First-principles data

| Compound | Symmetry | Method | Plasma frequency [eV] | Fermi velocity vF (rms) [×10⁵ m/s] | Electrical resistivity times electron MFP [×10⁻¹⁶ Ω m²] | Minimum plasma frequency [eV] | Largest principal value of ωp [eV] | Resistivity × MFP along the best axis [×10⁻¹⁶ Ω m²] |
|---|---|---|---|---|---|---|---|---|
| Sr6Os2ON6 | R-3 | r2SCAN | 0.52 | 0.86 | 185 | 0.23 | 0.61 | 135 |
| Sr5YTe6 | C2/m | r2SCAN+rVV10 | 2.36 | 5.51 | 49.9 | 2.24 | 2.58 | 41.9 |
| HfSn6Ta6 | P6/mmm, No. 191 | r2SCAN | 2.83 | 3.91 | 26.5 | 2.45 | 3.00 | 23.9 |
| Cr6BC3 | Amm2 | r2SCAN | 2.59 | 2.14 | 16.4 | 1.17 | 3.40 | 9.80 |
| Cu3La2Zn6 | P-62m, No. 189 | r2SCAN | 3.77 | 4.27 | 16.2 | 3.33 | 4.52 | 11.1 |
| K3NpS6Sn2 | C2/m, No. 12 | r2SCAN+rVV10 | 1.25 | 2.31 | 79.1 | 0.10 | 1.55 | 51.6 |
| Ga2In2Pt3 | C2/m, No. 12 | r2SCAN | 6.18 | 9.36 | 12.7 | 4.29 | 7.56 | 8.49 |
| Cu2Ga2NiPdTi2 | P-4m2, No. 115 | r2SCAN | 3.02 | 3.45 | 19.2 | 2.91 | 3.07 | 18.5 |
| BeCrKTe3 | Cmcm, No. 63 | r2SCAN+rVV10 | 1.19 | 3.27 | 122 | 0.19 | 1.59 | 68.1 |
| BaSr3Pt | I4mm | r2SCAN+rVV10 | 1.45 | 2.34 | 61.6 | 1.37 | 1.60 | 49.4 |
| CaCu3Sr | Cmcm, No. 63 | r2SCAN | 4.58 | 6.46 | 16.3 | 4.01 | 5.44 | 11.3 |
| CdNiTh | Cmcm, No. 63 | r2SCAN | 4.06 | 5.20 | 16.4 | 2.61 | 4.71 | 12.4 |